HSE06 ΔSCF on r2SCAN+rVV10 geometries predicts that a surface As atom (bonded to 3 In, and to Si of the adsorbate; 0.3 Å below the adsorbate-free surface's top heavy atom) beside the adsorbed product of the step SiMe3(NMe2) → SiMe3* + NMe2* on clean InAs(110) (surface coverage 0.64 nm⁻²) (remark: its lab check passed, but had no case like this; the product may have lower forms) has a core-level As 3d5/2 binding-energy shift (relative to the substrate's own line) of 0.20 eV. PBEsol ΔSCF on r2SCAN+rVV10 geometries predicts that a surface As atom (bonded to H and 3 Ga; 0.4 Å below the adsorbate-free surface's top heavy atom) beside the adsorbed product of the step H2 → H* + H* (H2 dissociates at a bond to H) on clean GaAs(110) (surface coverage 0.74 nm⁻²) (remark: its lab check passed, but had no case like this; the product may have lower forms) has a core-level As 3d5/2 binding-energy shift (relative to the substrate's own line) of 0.61 eV.